Computed values

NH2/H-terminated AlN(10-10) (one NH2 on each surface Al, one H on each surface N), band of the antisymmetric Al-N stretch of NH bonded to three Al (mixed with the skeletal bend at NH bonded to three Al; one mode per cell) at the reacting site after the step N-H* + HfCl4 → N-HfCl3* + HCl, in-plane cell area of 0.9 nm²; HSE06-D3(BJ) (remark: the product may have lower forms); mean length of the stretching bonds 1.874 Å
C (Fd-3m), F on C's site, charge 0, spin 3/2, about C3v symmetry; DD-PBE0 on HSE06 geometries (remark: such values missed their lab check; a state with opposed spins is lower; not HSE06's ground state; not corrected for spin contamination); zero-field splitting D (spin-spin part only) 2210 MHz; size of the zero-field splitting E (spin-spin part only) 0.00 MHz